DFT results

Task: estimate the SevenNet-l3i5 (machine-learned potential) result for SrPdBr6 (#148).
Answer: softest optical mode frequency at q = 0 (negative if unstable) 41.86 cm^-1

Q: What does MACE-MPA-0 (machine-learned potential) give for CoPt5Zn4 (#123)?
A: The softest optical mode frequency at q = 0 (negative if unstable) is 38.95 cm^-1.

Q: What does GGA-PBEsol give for BaPtTeO6 (#149)?
A: The softest optical mode frequency at q = 0 (negative if unstable) is 89.51 cm^-1.

Task: estimate the GFN1-xTB (tight binding) result for Pd7In (I4/mmm).
Answer: softest optical mode frequency at q = 0 (negative if unstable) 75.91 cm^-1